Simulation summary

Crystal  Case  Functional  Remark  Result
a-SiO2 with an OH site density of 4.1 sites/nm²  reaction O-H* + HfCl4 → O-HfCl3* + HCl at a full inhibitor layer of benzoic acid (bound by PhCOOH + OH* → C7H5O2* + H2O; 3.4 per nm²), 1.45 nm² cell  optB88-vdW//r2SCAN+rVV10  not checked against measurements; one patch of a glass that a learned potential made; the slab has a lower form  TS energy relative to separated reactants 0.80 eV; activation energy from the adsorbed state 1.84 eV; change in transition-state energy due to the inhibitor (inhibited − uninhibited, most favorable site on each) 1.49 eV; reaction energy to the adsorbed products, relative to the separated reactants 0.73 eV; overall reaction energy, separated reactants to separated products 0.33 eV
amorphous HfO2 with 6.7 OH per nm²  reaction Hf(NMe2)4 → HfC8H24N4(H)* (in which the surface's O-H bond parts, with what it took from the surface in brackets; Hf(NMe2)4 = tetrakis(dimethylamido)hafnium) at a full inhibitor layer of phenylphosphonic acid (bound by PhPO3H2 + OH* → PC6H5O3* + H* + H2O; 3.3 per nm²), less one molecule per cell,, 1.19 nm² cell  ωB97M-V//r2SCAN+rVV10  not checked against measurements; one patch of a glass that a learned potential made; the top may be a constrained point on the way into the layer  TS energy relative to separated reactants -0.97 eV
bare Cu(111)  reaction HfCl4 → HfCl3* + Cl* at a full inhibitor layer of phenylphosphonic acid (bound by PhPO3H2 → PC6H6O3* + ½ H2; 4.7 per nm²), 1.48 nm² cell  optB88-vdW//r2SCAN+rVV10  not checked against measurements; the inhibitors move aside, over an unknown barrier; the top may be a constrained point on the way into the layer  TS energy relative to separated reactants 3.06 eV; change in transition-state energy due to the inhibitor (inhibited − uninhibited, most favorable site on each) 3.77 eV
pristine W(110)  reaction Zr(NMe2)4 → Zr(NMe2)3* + NMe2* (Zr(NMe2)4 = tetrakis(dimethylamido)zirconium) at a full inhibitor layer of butanethiol (bound by BuSH → C4H9S* + ½ H2; 6.1 per nm²), less one molecule per cell,, 1.48 nm² cell  optB88-vdW//r2SCAN+rVV10  not checked against measurements; a surface atom is drawn up, over an unknown barrier; from a constrained structure, not a true saddle; the reference layer relaxed to a lower form  TS energy relative to separated reactants 4.56 eV; activation energy from the adsorbed state 5.45 eV; change in transition-state energy due to the inhibitor (inhibited − uninhibited, most favorable site on each) 7.68 eV
bare TiN(100)  reaction [C5H7O2]* + TiCl4 → Cl* + [C5H7O2]TiCl3* at a full inhibitor layer of acetylacetone (enol) (bound by Hacac → C5H7O2* + ½ H2; 3.4 per nm²), less one molecule per cell,, 1.78 nm² cell  optB88-vdW//r2SCAN+rVV10  not checked against measurements; from a constrained structure, not a true saddle; the top may be a constrained point on the way into the layer  TS energy relative to separated reactants -0.51 eV
amorphous Si3N4 with surface densities of 4.3 NH2 and 4.3 NH per nm²  reaction Mo(CO)6 → MoC6O6(NH2)* (in which the surface's Si-N bond parts, with what it took from the surface in brackets) at a full inhibitor layer of octylphosphonic acid (bound by OctPO3H2 + NH2* → PC8H18O3* + NH3; 4.3 per nm²), 1.16 nm² cell  rev-vdW-DF2//r2SCAN+rVV10  not checked against measurements; from a constrained structure, not a true saddle; its edge-sharing tetrahedra may be unusually reactive; one patch of a glass that a learned potential made; other bonds change too; the slab has a lower form  TS energy relative to separated reactants 8.00 eV; activation energy from the adsorbed state 8.39 eV; change in transition-state energy due to the inhibitor (inhibited − uninhibited, most favorable site on each) 6.97 eV
pristine Ru(0001)  reaction Hf(NMe2)4 → C8H23HfN4* + H* (by C-H scission; Hf(NMe2)4 = tetrakis(dimethylamido)hafnium) at a full inhibitor layer of phenol (bound by phenol → C6H5O* + ½ H2; 2.5 per nm²), less one molecule per cell,, 1.57 nm² cell  r2SCAN+rVV10  not checked against measurements; an unconfirmed saddle  TS energy relative to separated reactants -0.54 eV; activation energy from the adsorbed state 0.59 eV; change in transition-state energy due to the inhibitor (inhibited − uninhibited, most favorable site on each) 3.03 eV
clean distorted cubic-phase TaN(100)  reaction Hf(NMe2)4 → C8H23HfN4* + H* (by C-H scission, on the surface's metal atoms; Hf(NMe2)4 = tetrakis(dimethylamido)hafnium) at a full inhibitor layer of aniline (bound by aniline → C6H6N* + ½ H2; 3.9 per nm²), less one molecule per cell,, 1.54 nm² cell  rev-vdW-DF2//r2SCAN+rVV10  not checked against measurements; from a constrained structure, not a true saddle; its electronic state is in doubt; the ideal slab's distortion is peculiar to this cell  TS energy relative to separated reactants 0.47 eV; activation energy from the adsorbed state 1.30 eV; change in transition-state energy due to the inhibitor (inhibited − uninhibited, most favorable site on each) 3.30 eV
0.50 ML O/Mo(110) in the (2×1) phase (3-fold hollow sites)  reaction Ru(tmm)(CO)3 → Ru(tmm)(CO)2* + CO* (Ru(tmm)(CO)3 = tricarbonyl(trimethylenemethane)ruthenium) at a full inhibitor layer of butanethiol (bound by BuSH → C4H9S* + ½ H2; 5.0 per nm²), 1.82 nm² cell  r2SCAN+rVV10  not checked against measurements; a higher saddle may lie on the way  TS energy relative to separated reactants 2.60 eV; activation energy from the adsorbed state 3.16 eV; change in transition-state energy due to the inhibitor (inhibited − uninhibited, most favorable site on each) 3.06 eV
hydroxylated monoclinic ZrO2(-111), with 4.5 bridging OH per nm²  reaction Zr(NMe2)4 → Zr(NMe2)3* + NMe2* (Zr(NMe2)4 = tetrakis(dimethylamido)zirconium) at a full inhibitor layer of aniline (bound by aniline + OH* → C6H6N* + H2O; 2.3 per nm²), less one molecule per cell,, 1.33 nm² cell  optB88-vdW//r2SCAN+rVV10  not checked against measurements  TS energy relative to separated reactants -1.66 eV; activation energy from the adsorbed state 0.41 eV; change in transition-state energy due to the inhibitor (inhibited − uninhibited, most favorable site on each) -0.23 eV
wurtzite CoO(0001) with 5.7 bridging OH per nm² (a model of cobalt's native oxide)  reaction C2H5O* + H2O → EtOH + OH* at a full inhibitor layer of ethanol (bound by EtOH + OH* → C2H5O* + H2O; 5.7 per nm²), 1.40 nm² cell  r2SCAN+rVV10  this method missed its lab check on layers' densities and losses; the reference surface relaxed to a lower form  TS energy relative to separated reactants -0.28 eV; reaction energy to the adsorbed products, relative to the separated reactants -0.43 eV; overall reaction energy, separated reactants to separated products 0.24 eV; desorption energy of the gaseous by-product 0.67 eV